Q: What does DFT (PBEsol) give for Al2SbAs (P-4m2) (1 + 1 superlattice) (remark: doubtful)?
A: The mean electronic relative permittivity is 11.08, the mean lattice thermal conductivity at 300 K is 37.87 W/(m K), the lattice thermal conductivity across the c axis at 300 K is 39.49 W/(m K), the lattice thermal conductivity along the c axis at 300 K is 34.63 W/(m K), the mean lattice thermal conductivity at 300 K with a single isotope of each element is 38.46 W/(m K) and the long-wavelength refractive index (mean over directions) is 3.328.

Task: estimate the r2SCAN meta-GGA result for CdPtV6 (No. 200) (using the V6PtIn cell parameters) (remark: doubtful).
Answer: phonon-limited resistivity at 300 K 145.0 μΩ cm

Task: estimate the DFT-LDA result for Sr3BaLi4P4 (No. 12).
Answer: longitudinal speed of sound in a polycrystal 5.379 km/s, transverse speed of sound in a polycrystal 3.309 km/s and elastic Debye temperature 389.5 K

Task: estimate the r2SCAN+D3(BJ) result for Nb4Ta3 (No. 139).
Answer: density of states within about 0.2 eV of the Fermi level 1.401 states/eV per atom

Task: estimate the r2SCAN meta-GGA result for SnCo2Mn (No. 225) ((001) biaxial strain, ε = +3%).
Answer: density 8.911 g/cm³, mean distance to the nearest neighbour 2.605 Å, shortest distance from Mn to its first shell of neighbours 2.605 Å, longest distance from Mn to its first shell of neighbours 2.605 Å and strain normal to the (001) plane -2.838 %

Task: estimate the PET-MAD-S 1.6 (machine-learned potential) result for BaAgF3 (No. 221).
Answer: volume 18.1 Å³ per atom

Q: What does OFR2 give for Ni2Ru3 (No. 65) (remark: doubtful: it includes the strain energy of another functional's geometry)?
A: The formation energy is 0.16 eV per atom.

Q: What does HSE06 hybrid DFT give for NiCrP (No. 189)?
A: The density of states within about 0.4 eV of the Fermi level is 0.171 states/eV per atom, the spin polarisation near the Fermi level is 26.12 % and the largest spin moment on one atom is 3.347 μB.